compound; symmetry; system; method; ΔE_f [eV]
SnSSe; I4₁md; neutral point defect Seᵢ, 24-atom cell, from the pure elements; DFT-PBEsol; 1.10
Ta₂Ti₂C₃; R3m; neutral point defect V_{C} (site 2 of 3), 28-atom cell, from the pure elements; PET-OMat-S (machine-learned potential); 1.72
ordered WGe₀.₅Si₁.₅; Amm2; neutral point defect V_{Ge}, 36-atom cell, from the pure elements; PET-OMat-S (machine-learned potential); 1.32
2H-molybdenum diselenide; -; neutral point defect Mo_{Se}, 24-atom cell, Mo-rich; rev-vdW-DF2; 3.89